Relaxed structures from a DFT study of N on O's site next to P on Si's site in ZrSiO4 (I41/amd)

They can include metastable forms, forms that only their symmetry keeps from distorting, and reference structures, such as a clean host or a free molecule. Many lattices were held, and may come from another functional. Learned potentials proposed many of the starting structures, and made any amorphous part.

A supercell with the defect (1 N, 63 O, 1 P, 15 Si and 16 Zr atoms), relaxed in r2SCAN:
96
Lattice="6.6228 6.6228 5.988 -6.6228 -6.6228 5.988 6.6228 -6.6228 -5.988" pbc="T T T"
O 6.623 -6.193 -4.805
Si 6.623 -4.971 -3.742
O 5.405 -4.969 -2.668
O 7.842 -4.969 -2.668
Zr 3.335 -4.966 -2.261
O 3.312 -9.493 -1.824
O 3.311 -7.052 -1.822
O 3.301 -2.876 -1.824
O 9.946 -2.877 -1.824
O 6.624 -2.889 -1.189
Si 3.314 -8.275 -0.75
Zr 6.624 -4.955 -0.736
Si 3.307 -1.657 -0.748
Si 9.94 -1.657 -0.748
O 2.091 -4.967 -0.352
O 4.525 -4.967 -0.331
O 2.094 -8.275 0.319
O 4.531 -8.278 0.328
O 2.086 -1.653 0.325
O 4.522 -1.667 0.324
O 8.725 -1.667 0.324
O 11.161 -1.654 0.325
Zr 0.001 -8.283 0.743
Si 3.303 -4.967 0.738
Zr 0.001 -1.658 0.763
Zr 6.624 -1.612 0.754
O 0 -10.375 1.176
O 0.001 -6.188 1.169
O 6.623 -6.182 1.177
O 0.001 -3.76 1.175
O 6.623 -3.75 1.169
N 6.623 0.457 1.188
O 3.304 -6.186 1.809
O 3.295 -3.751 1.813
O 3.31 0.442 1.823
O 9.936 0.442 1.823
Zr 3.31 -8.272 2.245
Si 6.623 -4.955 2.248
Zr 3.317 -1.66 2.243
Zr 9.931 -1.66 2.244
P 6.624 1.622 2.223
Si 0.001 -4.977 2.257
O -1.219 -8.288 2.66
O 1.22 -8.289 2.66
O -1.217 -1.674 2.687
O 1.218 -1.674 2.687
O 5.395 -1.68 2.683
O 7.852 -1.681 2.684
O -1.222 -4.979 3.318
O 1.223 -4.98 3.318
O 5.403 -4.965 3.318
O 7.844 -4.965 3.318
O 5.451 1.684 3.267
O 7.796 1.684 3.267
Si 0.001 -8.295 3.733
Zr -3.305 -4.962 3.742
Zr 3.306 -4.962 3.742
Si 6.624 -1.657 3.741
Zr 3.289 1.657 3.727
Si 0.001 -1.676 3.767
O -3.306 -7.059 4.167
O 3.308 -7.06 4.167
O 3.313 -2.87 4.164
O 3.313 -0.429 4.166
O 0.001 -7.07 4.791
O 6.623 -2.868 4.826
O 0.001 -0.437 4.822
O 6.623 -0.423 4.8
O 6.624 3.745 4.816
O 0.001 -2.879 4.867
Zr 6.623 -4.968 5.238
Si 3.31 -1.652 5.238
Zr 0 -5.009 5.277
Zr 6.624 1.661 5.258
O 4.533 1.656 5.636
O -4.538 -4.971 5.668
O 4.538 -4.972 5.668
O -2.107 -4.933 5.654
O 2.107 -4.933 5.654
O 2.099 1.656 5.657
O 2.093 -1.655 6.316
O 4.531 -1.652 6.308
Si -3.314 -4.964 6.734
Si 3.315 -4.964 6.734
Si 3.321 1.656 6.726
Zr 0.001 -1.628 6.752
O 0 -3.741 7.284
O -3.316 -3.748 7.813
O 3.317 -3.748 7.813
O 3.32 0.437 7.797
O 3.328 2.872 7.801
Zr 3.314 -1.649 8.233
O -1.219 -1.637 8.665
O 1.221 -1.637 8.665
Si 0.001 -1.651 9.738
O 0.001 -0.437 10.814

A supercell with the defect (1 N, 63 O, 1 P, 15 Si and 16 Zr atoms), relaxed in HSE06:
96
Lattice="6.6228 6.6228 5.988 -6.6228 -6.6228 5.988 6.6228 -6.6228 -5.988" pbc="T T T"
O 6.624 -6.191 -4.809
Si 6.624 -4.971 -3.743
O 5.408 -4.968 -2.665
O 7.839 -4.968 -2.665
Zr 3.339 -4.965 -2.263
O 3.312 -9.49 -1.828
O 3.313 -7.055 -1.827
O 3.303 -2.874 -1.828
O 9.944 -2.874 -1.828
O 6.624 -2.885 -1.185
Si 3.315 -8.275 -0.751
Zr 6.623 -4.953 -0.734
Si 3.307 -1.657 -0.748
Si 9.941 -1.657 -0.748
O 2.094 -4.967 -0.357
O 4.522 -4.967 -0.336
O 2.097 -8.275 0.323
O 4.528 -8.277 0.333
O 2.09 -1.656 0.329
O 4.518 -1.664 0.329
O 8.729 -1.664 0.329
O 11.158 -1.656 0.329
Zr 0.001 -8.284 0.742
Si 3.303 -4.967 0.737
Zr 0.001 -1.659 0.766
Zr 6.625 -1.608 0.756
O 0.001 -10.38 1.17
O 0.001 -6.185 1.165
O 6.624 -6.178 1.173
O 0.001 -3.764 1.171
O 6.624 -3.753 1.165
N 6.624 0.46 1.182
O 3.304 -6.183 1.814
O 3.297 -3.754 1.817
O 3.307 0.445 1.827
O 9.94 0.445 1.827
Zr 3.31 -8.271 2.244
Si 6.624 -4.955 2.248
Zr 3.317 -1.661 2.243
Zr 9.93 -1.66 2.243
P 6.624 1.622 2.223
Si 0.001 -4.978 2.257
O -1.215 -8.289 2.655
O 1.217 -8.289 2.655
O -1.213 -1.674 2.684
O 1.215 -1.674 2.684
O 5.399 -1.678 2.68
O 7.849 -1.677 2.68
O -1.22 -4.98 3.322
O 1.221 -4.98 3.322
O 5.406 -4.965 3.323
O 7.841 -4.965 3.323
O 5.454 1.681 3.269
O 7.793 1.681 3.269
Si 0.001 -8.294 3.733
Zr -3.304 -4.962 3.742
Zr 3.305 -4.962 3.742
Si 6.623 -1.656 3.742
Zr 3.285 1.657 3.725
Si 0.001 -1.675 3.769
O -3.308 -7.063 4.162
O 3.309 -7.063 4.162
O 3.313 -2.867 4.16
O 3.312 -0.433 4.161
O 0.001 -7.073 4.796
O 6.623 -2.865 4.83
O 0.001 -0.439 4.827
O 6.623 -0.426 4.806
O 6.623 3.746 4.82
O 0.001 -2.874 4.873
Zr 6.623 -4.969 5.237
Si 3.31 -1.652 5.237
Zr 0 -5.009 5.278
Zr 6.623 1.66 5.261
O -2.111 -4.936 5.65
O 2.112 -4.936 5.649
O 4.53 1.656 5.631
O -4.535 -4.971 5.662
O 4.536 -4.971 5.663
O 2.102 1.656 5.652
O 2.097 -1.654 6.321
O 4.527 -1.652 6.311
Si -3.315 -4.964 6.733
Si 3.316 -4.964 6.733
Si 3.321 1.656 6.725
Zr 0.001 -1.625 6.754
O 0.001 -3.745 7.281
O -3.318 -3.751 7.816
O 3.319 -3.751 7.816
O 3.32 0.44 7.802
O 3.327 2.869 7.805
Zr 3.314 -1.648 8.232
O -1.216 -1.637 8.661
O 1.217 -1.637 8.661
Si 0.001 -1.653 9.738
O 0.001 -0.442 10.819

A supercell with the defect (1 N, 63 O, 1 P, 15 Si and 16 Zr atoms), relaxed in PBEsol:
96
Lattice="6.6228 6.6228 5.988 -6.6228 -6.6228 5.988 6.6228 -6.6228 -5.988" pbc="T T T"
O 6.624 -6.195 -4.817
Si 6.624 -4.97 -3.742
O 5.402 -4.968 -2.657
O 7.845 -4.969 -2.657
Zr 3.333 -4.965 -2.261
O 3.312 -9.495 -1.835
O 3.311 -7.049 -1.833
O 3.301 -2.879 -1.835
O 9.946 -2.879 -1.835
O 6.623 -2.892 -1.177
Si 3.315 -8.275 -0.751
Zr 6.623 -4.958 -0.737
Si 3.307 -1.656 -0.748
Si 9.94 -1.656 -0.748
O 2.089 -4.967 -0.363
O 4.528 -4.968 -0.342
O 2.091 -8.275 0.33
O 4.534 -8.278 0.34
O 2.084 -1.653 0.336
O 4.525 -1.666 0.336
O 8.722 -1.666 0.335
O 11.163 -1.653 0.337
Zr 0.001 -8.282 0.743
Si 3.303 -4.967 0.738
Zr 0.001 -1.658 0.764
Zr 6.624 -1.617 0.752
O 0.001 -10.371 1.164
O 0.001 -6.19 1.157
O 6.624 -6.186 1.166
O 0.001 -3.757 1.164
O 6.624 -3.748 1.158
N 6.624 0.451 1.181
O 3.304 -6.189 1.821
O 3.296 -3.748 1.824
O 3.311 0.439 1.835
O 9.936 0.439 1.835
Zr 3.31 -8.272 2.245
Si 6.624 -4.956 2.248
Zr 3.316 -1.66 2.243
Zr 9.931 -1.66 2.243
P 6.623 1.621 2.223
Si 0.001 -4.977 2.257
O -1.221 -8.288 2.649
O 1.223 -8.288 2.649
O -1.219 -1.674 2.676
O 1.221 -1.674 2.676
O 5.392 -1.682 2.671
O 7.855 -1.682 2.672
O -1.225 -4.98 3.33
O 1.226 -4.98 3.33
O 5.401 -4.965 3.33
O 7.846 -4.965 3.33
O 5.447 1.687 3.28
O 7.799 1.687 3.28
Si 0.001 -8.295 3.733
Zr -3.305 -4.962 3.742
Zr 3.307 -4.962 3.742
Si 6.623 -1.657 3.74
Zr 3.291 1.658 3.727
Si 0.001 -1.677 3.767
O -3.306 -7.057 4.155
O 3.308 -7.056 4.155
O 3.313 -2.873 4.153
O 3.314 -0.427 4.155
O 0 -7.067 4.804
O 6.623 -2.87 4.836
O 0 -0.435 4.833
O 6.623 -0.42 4.811
O 6.623 3.743 4.828
O 0.001 -2.882 4.879
Zr 6.623 -4.967 5.239
Si 3.31 -1.652 5.237
Zr 0.001 -5.007 5.276
Zr 6.623 1.661 5.257
O -2.103 -4.933 5.643
O 2.104 -4.933 5.643
O 2.096 1.655 5.646
O 4.535 1.656 5.625
O -4.539 -4.972 5.656
O 4.54 -4.972 5.656
O 2.09 -1.655 6.327
O 4.533 -1.652 6.319
Si -3.313 -4.964 6.734
Si 3.314 -4.964 6.734
Si 3.321 1.656 6.726
Zr 0.001 -1.63 6.754
O 0.001 -3.738 7.271
O -3.317 -3.745 7.823
O 3.318 -3.745 7.823
O 3.32 0.434 7.809
O 3.328 2.875 7.812
Zr 3.314 -1.649 8.233
O -1.222 -1.637 8.655
O 1.224 -1.637 8.655
Si 0.001 -1.651 9.738
O 0.001 -0.434 10.825

A supercell with the defect (1 N, 63 O, 1 P, 15 Si and 16 Zr atoms), relaxed in RPBE:
96
Lattice="6.6228 6.6228 5.988 -6.6228 -6.6228 5.988 6.6228 -6.6228 -5.988" pbc="T T T"
O 6.624 -6.2 -4.806
Si 6.623 -4.97 -3.743
O 5.398 -4.969 -2.666
O 7.848 -4.969 -2.666
Zr 3.335 -4.966 -2.262
O 3.311 -9.499 -1.826
O 3.311 -7.045 -1.824
O 3.299 -2.883 -1.826
O 9.948 -2.883 -1.826
O 6.623 -2.895 -1.186
Si 3.314 -8.275 -0.751
Zr 6.623 -4.956 -0.735
Si 3.307 -1.657 -0.748
Si 9.941 -1.657 -0.748
O 2.085 -4.968 -0.353
O 4.532 -4.967 -0.332
O 2.087 -8.275 0.321
O 4.538 -8.279 0.33
O 2.08 -1.653 0.327
O 4.529 -1.668 0.326
O 8.718 -1.668 0.326
O 11.168 -1.653 0.328
Zr 0.001 -8.283 0.742
Si 3.303 -4.967 0.739
Zr 0.001 -1.659 0.765
Zr 6.624 -1.612 0.752
O 0.001 -10.368 1.173
O 0.001 -6.195 1.168
O 6.624 -6.187 1.175
O 0.001 -3.753 1.175
O 6.624 -3.741 1.167
N 6.624 0.448 1.183
O 3.305 -6.193 1.812
O 3.295 -3.744 1.815
O 3.312 0.435 1.825
O 9.935 0.435 1.825
Zr 3.31 -8.272 2.245
Si 6.624 -4.954 2.248
Zr 3.317 -1.66 2.243
Zr 9.93 -1.66 2.243
P 6.623 1.62 2.222
Si 0.001 -4.978 2.258
O -1.226 -8.289 2.658
O 1.227 -8.289 2.659
O -1.224 -1.675 2.686
O 1.225 -1.675 2.686
O 5.389 -1.679 2.681
O 7.859 -1.679 2.681
O -1.229 -4.98 3.321
O 1.23 -4.98 3.321
O 5.396 -4.965 3.32
O 7.851 -4.965 3.32
O 5.442 1.685 3.274
O 7.804 1.685 3.274
Si 0.001 -8.295 3.733
Zr -3.305 -4.962 3.742
Zr 3.306 -4.962 3.742
Si 6.623 -1.656 3.74
Zr 3.289 1.657 3.726
Si 0.001 -1.677 3.768
O -3.306 -7.053 4.165
O 3.307 -7.053 4.165
O 3.314 -2.877 4.162
O 3.313 -0.422 4.164
O 0 -7.063 4.793
O 6.623 -2.875 4.826
O 0 -0.43 4.823
O 6.623 -0.416 4.803
O 6.623 3.739 4.819
O 0.001 -2.886 4.87
Zr 6.623 -4.968 5.238
Si 3.31 -1.652 5.237
Zr 0.001 -5.009 5.278
Zr 6.623 1.661 5.26
O 4.539 1.655 5.635
O -4.544 -4.973 5.665
O 4.545 -4.973 5.666
O -2.099 -4.931 5.652
O 2.1 -4.931 5.652
O 2.092 1.656 5.656
O 2.086 -1.655 6.318
O 4.537 -1.652 6.309
Si -3.314 -4.964 6.733
Si 3.315 -4.964 6.733
Si 3.321 1.656 6.727
Zr 0.001 -1.627 6.753
O 0.001 -3.734 7.276
O -3.317 -3.742 7.815
O 3.318 -3.742 7.815
O 3.319 0.43 7.8
O 3.328 2.878 7.803
Zr 3.314 -1.649 8.232
O -1.226 -1.637 8.664
O 1.227 -1.637 8.664
Si 0.001 -1.651 9.739
O 0.001 -0.43 10.816
